formula	space group	case	functional	remark	result
copper	Fm-3m, no. 225	substitutional Co-Ti pair (both on Cu sites), 4.39 Å pair in a 108-site cell, parent sites 4.37 Å apart, 2 host atoms common to both first shells	DFT (r2SCAN)	a lower filling of the d orbitals may be missing	magnetic moment on the Co atom 1.87 μ_B; magnetic moment on the Ti atom 0.00 μ_B
iridium	Fm-3m, no. 225	Co impurity on the (111) surface, Co adsorbed at a threefold hcp site on the terrace, one every 8.1 Å along the step direction, unreconstructed (332) vicinal with 12.5 Å wide terraces and close-packed type-B steps (triangular microfacets)	RPBE on rescaled PBEsol geometries	-	magnetic moment on the Co atom 1.9 μ_B
ruthenium metal	P6_3/mmc, no. 194	Co impurity on the (0001) surface, close-packed A step (square-faceted riser), non-reconstructed (01-19) vicinal with terraces of mean width 10.5 Å bounded alternately by A and B steps, Co dopant on an outermost-layer Ru site midway between steps, line density 1 per 8.1 Å of step	r2SCAN+rVV10 on rescaled PBEsol geometries	this functional magnetizes the slab; a lower electronic state may be missing	magnetic moment on the Co atom 1.9 μ_B